Computed values

Calculations on Mo at the (10-13)[1-210] symmetric tilt grain boundary in hcp Ru (1.5 solute atoms per nm²) with GGA-PBEsol (remark: the same calculation in r2SCAN missed its lab check) yield a minimum segregation energy over all sites, relative to the most stable bulk Ru site (negative if bound) of -0.28 eV.